Calculations on the (51-1) surface of Pd8Au2Al (space group C2/m) with r²SCAN yield a work function of 5.1 eV.